{"compound": "trigonal Ni2Al3", "space_group": "P-3m1", "system": "F at a vacancy of Ni near Ni on Al's site, replacing one 2d Al atom", "method": "RPBE", "remark": "not checked against measurements", "formation energy relative to that of off-center F on Al's site, at the 2d Al site [eV]": -0.44}